AM05 predicts that the (010) face of Sr3SeTe2 (Immm) (13.0 Å film) has an electron affinity of 2.0 eV.

DFT-HSE06 predicts that the (11-20) surface of EuAuAs (P63/mmc) (4.4 Å film) (remark: doubtful) has an electron affinity of 3.4 eV.

DFT-HSE06 gives the (110) face of iron hafnium fluoride (Fe2HfF8) (I-42m) (3.5 Å film) (remark: doubtful: the run may have ended in a false, metastable or unconverged electronic or spin state) an electron affinity of 4.7 eV.

r2SCAN+SOC gives the (010) face of Al2Ga2NP3 (Cm) (3.7 Å film) an electron affinity of 3.3 eV.

HSE12s gives a 2D slab of gallium selenide (Ga2Se5) (C2/m) (2 layers) an electron affinity of 3.8 eV.

r2SCAN+D4 predicts that the (010) face of magnesium cadmium selenide (MgCd4Se5) (Cm) (6.4 Å film) has an electron affinity of 3.9 eV.

r2SCAN+D3(BJ) gives a 2D slab of SnGeBi4Te8 (Cm) (1 layer) (remark: doubtful) an electron affinity of 4.8 eV.

DFT-HSE06 gives a (110) film of Al2Se3 (about 7 Å thick) an electron affinity of 3.7 eV.

WC predicts that a neutral aluminum antisite on the sodium site (Al_{Na}) in a sheet of AlNaP2Se6 (40-atom cell) has an electron affinity of 4.1 eV.

MS1 predicts that the (10-11) face of AgYSSe (R-3m) (11.2 Å film) has an electron affinity of 3.6 eV.

DFT-r2SCAN gives the (0001) face of magnesium manganese fluoride (MgMn2F6) (R-3) (5.1 Å film) an electron affinity of 2.7 eV.

r2SCAN-L gives the (100) surface of CsBeF3 (P212121) (9.6 Å film) an electron affinity of 0.5 eV.

DFT-HSE06 gives the (101) surface of SrZn2P2 (I4/mmm) (11.2 Å film) an electron affinity of 3.4 eV.

WC predicts that a 2D slab of Mo2Te2SeS (remark: doubtful) has an electron affinity of 3.8 eV.

DFT-HSE06 predicts that the (100) surface of Sc2InGa2N5 (C2/m) (10.4 Å film) has an electron affinity of 4.0 eV.

BLYP gives a (110) film of B4CO4 (about 12 Å thick (on the ordered crystal's own axes)) an electron affinity of 2.6 eV.